Computed values

Formula; Case; Method; Remark; H(298 K) − ΣH(free reactants, 298 K) [kJ mol⁻¹]
pre-reactive complex for the protonolysis reaction MoCl4 + PH3 → Mo(PH2)Cl3 + HCl in the gas phase; triplet; ωB97M-V//ωB97X-D3(BJ); not checked against measurements; -62.9
reactant complex of the gas-phase reaction Hf(CH3O)(MeCp)2(CH3) + HOSiH2OSiH2OH → Hf(OSiH2OSiH2OH)(CH3O)(MeCp)(CH3) + MeCpH; "singlet; path: direct proton transfer from the second OH; second reactant: a molecular model of a pair of neighbouring silanols; surface modeled: silica; MeCpH: 1-methylcyclopentadiene"; PW6B95-D3(BJ)//ωB97X-D3(BJ); not checked against measurements; -55.9
intermediate formed when HfH2(CH3O)2 undergoes gas-phase ligand exchange with BH3 to yield HfH3(CH3O) and BH2OCH3; singlet, with both the old and the new bonds; r2SCAN-D4//ωB97X-D3(BJ); not checked against measurements; -126.8
intermediate of the gas-phase oxidative addition Cu(hfac) + SiH2Cl2 → Cu(SiH2Cl)(hfac)Cl; "singlet, with both the old and the new bonds; hfac: hexafluoroacetylacetonate"; PBE0-D3(BJ)//ωB97X-D3(BJ); not checked against measurements; -71.6
an intermediate of the gas-phase oxidative addition Ru(CH2CHCH2)2 + Si2H6 → Ru(CH2CHCH2)2(SiH3)2; singlet, with both the old and the new bonds; PBE0-D3(BJ)//ωB97X-D3(BJ); not checked against measurements; -184.9
the reactant complex of the gas-phase protolysis V(N(CH3)2)4 + CH3OH → V(N(CH3)2)3(CH3O) + HN(CH3)2; doublet; PBE0-D3(BJ)//ωB97X-D3(BJ); not checked against measurements; -26.0
gas-phase reactant complex of Ti(CH3CH(CH3)O)4 + HCOOH -> Ti(CH3CH(CH3)O)3(HCOO) + CH3CH(CH3)OH (protolysis); singlet; ωB97M-V//ωB97X-D3(BJ); not checked against measurements; -66.6
an intermediate of the gas-phase silylation Ir(acac)(cod) + SiHCl3 → Ir(SiCl3)(cod) + Hacac; "singlet, whose only reacting bonds are the old Ir-O and the new Ir-Si; Hacac: acetylacetone (enol), acac: acetylacetonate, cod: 1,5-cyclooctadiene"; PW6B95-D3(BJ)//ωB97X-D3(BJ); not checked against measurements; -80.7
the reactant complex of the gas-phase protolysis MoHCp(CO)3 + HCOOH → Mo(HCOO)Cp(CO)3 + H2; singlet; PBE0-D3(BJ)//ωB97X-D3(BJ); not checked against measurements; -20.2
product complex of the gas-phase abstraction Al(CH3CH(CH3)O)(CH3)2 + NH2 → Al(CH3CH(CH2)O)(CH3)2 + NH3; doublet; PW6B95-D3(BJ)//ωB97X-D3(BJ); not checked against measurements; -117.7
reactant complex of the gas-phase reaction Hf(CH3CH(CH3)O)4 + SiH3NHSiH3 → Hf(CH3CH(CH3)O)3(N(SiH3)2) + CH3CH(CH3)OH; "singlet; second reactant: a molecular model of an imide bridge; surface modeled: silicon nitride"; PBE0-D3(BJ)//ωB97X-D3(BJ); not checked against measurements; -53.9
reactant complex of the gas-phase protolysis MoHCp2(OH) + H2O → MoCp2(OH)2 + H2; singlet; PW6B95-D3(BJ)//ωB97X-D3(BJ); not checked against measurements; -42.8
reactant complex of the gas-phase ligand exchange Cu(P(CH3)3)(acac) + SiH3N(CH3)2 → Cu(N(CH3)2)(P(CH3)3) + SiH3OC(CH3)(CHC(CH3)(O)); "singlet; acac: acetylacetonate"; ωB97M-V//ωB97X-D3(BJ); not checked against measurements; -44.2
pre-reactive complex for the protonolysis reaction Ta(CH3O)5 + HCOOH → Ta(CH3O)4(HCOO) + CH3OH in the gas phase; singlet; PBE0-D3(BJ)//ωB97X-D3(BJ); not checked against measurements; -38.2
initial complex formed between Ru(CO)3 and HBr in the gas phase before the oxidative-addition step that yields RuHBr(CO)3; singlet; PBE0-D3(BJ)//ωB97X-D3(BJ); not checked against measurements; -77.2
product complex of the gas-phase protolysis Ir(EtCp)(CO)2 + CH3OH → Ir(CH3O)(CO)2 + EtCpH; "singlet; EtCpH: 1-ethylcyclopentadiene"; PBE0-D3(BJ)//ωB97X-D3(BJ); not checked against measurements; 52.0
pre-reaction complex of the gas-phase ligand exchange InHF2 + BH3 → InH2F + BH2F; singlet; r2SCAN-D4//ωB97X-D3(BJ); not checked against measurements; -100.4
reactant complex of the gas-phase reaction CoCp2 + Si(OH)3(Si(OH)3) → Co(Si(OH)3)Cp + Si(OH)3(cyclo[CHCHCHCHCH]); "doublet; second reactant: a molecular model of an oxygen vacancy, which is an Si-Si bond; surface modeled: silica"; PW6B95-D3(BJ)//ωB97X-D3(BJ); not checked against measurements; -29.0
product complex of the gas-phase protolysis Rh(EtCp)(chd) + HCl → Rh(chd)Cl + EtCpH; "singlet; EtCpH: 1-ethylcyclopentadiene, chd: 1,3-cyclohexadiene"; PBE0-D3(BJ)//ωB97X-D3(BJ); not checked against measurements; -17.8
initial complex formed between AlH(CH3)2 and SiHCl in the gas phase en route to the insertion product Al(SiH2Cl)(CH3)2; singlet; r2SCAN-D4//ωB97X-D3(BJ); not checked against measurements; -123.8
initial complex formed between Ru(CH2CHCH2)2 and CH3OH in the gas phase before the oxidative-addition step that yields RuH(CH2CHCH2)2(CH3O); singlet; ωB97M-V//ωB97X-D3(BJ); not checked against measurements; -67.7
product complex for the gas-phase ligand-exchange reaction WO2(CH3)Cl + Al(CH3)3 → WO2(CH3)2 + Al(CH3)2Cl; singlet; ωB97M-V//ωB97X-D3(BJ); not checked against measurements; -173.7
product-side complex in the gas-phase protolytic ligand exchange TaH(CH3O)4 + H2 → TaH2(CH3O)3 + CH3OH; singlet; PBE0-D3(BJ)//ωB97X-D3(BJ); not checked against measurements; 83.4
the product complex of the gas-phase ligand exchange Mo(CH2CHCH2)Cp(CO)2 + SiCl4 → MoCpCl(CO)2 + SiCl3CH2CHCH2; singlet; PW6B95-D3(BJ)//ωB97X-D3(BJ); not checked against measurements; 1.0
reactant complex of the gas-phase protolysis WHCp2(OH) + H2O → WCp2(OH)2 + H2; singlet; r2SCAN-D4//ωB97X-D3(BJ); not checked against measurements; -42.2
pre-reaction complex of the gas-phase ligand exchange WH3Cl3 + AlH3 → WH4Cl2 + AlH2Cl; singlet; r2SCAN-D4//ωB97X-D3(BJ); not checked against measurements; -125.6
reactant complex of the gas-phase abstraction Ru(EtCp)2 + F → Ru(cyclo[C(CH2CH2)CHCHCHCH])(EtCp) + HF; doublet; ωB97M-V//ωB97X-D3(BJ); not checked against measurements; -164.8
reactant complex of the gas-phase protolysis Ir(acac)(cod) + (CH3)2NNH2 → Ir(CH3N(CH3)NH)(cod) + Hacac; "singlet; Hacac: acetylacetone (enol), acac: acetylacetonate, cod: 1,5-cyclooctadiene"; PBE0-D3(BJ)//ωB97X-D3(BJ); not checked against measurements; -17.3
an intermediate of the gas-phase ligand exchange Nb(CH3O)5 + AlCl3 → Nb(CH3O)4Cl + Al(CH3O)Cl2; singlet, with both the old and the new bonds; r2SCAN-D4//ωB97X-D3(BJ); not checked against measurements; -206.4
pre-reaction complex of the gas-phase protonolysis NiCl2 + CH3C(O)OH → Ni(CH3C(O)O)Cl + HCl; triplet; r2SCAN-D4//ωB97X-D3(BJ); not checked against measurements; -110.0
pre-reactive complex for the protonolysis reaction Al(CH3)2F + HF → Al(CH3)F2 + CH4 in the gas phase; singlet; PBE0-D3(BJ)//ωB97X-D3(BJ); not checked against measurements; -46.7
initial complex formed between Pt(CH3)2 and PH3 in the gas phase before the oxidative-addition step that yields PtH(CH3)2(PH2); singlet; PBE0-D3(BJ)//ωB97X-D3(BJ); "not checked against measurements; strong spin-orbit coupling is left out"; -125.7